First-principles data

crystal & symmetry & case & method & remark & result \\
\hline
Mg2Sc4Sn3Si & Amm2 & - & SCAN+rVV10 & - & reflectance R at λ = 589 nm 52.43 %; n(589 nm) 3.015; Im(ñ) at 589 nm 3.038; n(193 nm) 1.040; Im(ñ) at 193 nm 2.482 \\
monoclinic ZrTeSe$_4$ & #10 & substitutional vanadium impurity at the zirconium site, sublattice concentration 1/4 & rev-vdW-DF2 & - & reflectance R at λ = 589 nm 48.06 %; n(589 nm) 4.225; Im(ñ) at 589 nm 2.288; n(193 nm) 1.217; Im(ñ) at 193 nm 1.563 \\
ZnCdSe2 & Pmn21 & - & AM05 & doubtful: the k-mesh, or the interpolation on it, may be too coarse & reflectance R at λ = 589 nm 24.54 %; n(589 nm) 2.930; Im(ñ) at 589 nm 0.293 \\
cubic RuPt$_7$Al$_8$ & #221 & - & DFT (PBEsol) & doubtful & reflectance R at λ = 589 nm 45.70 %; n(589 nm) 2.091; Im(ñ) at 589 nm 2.418 \\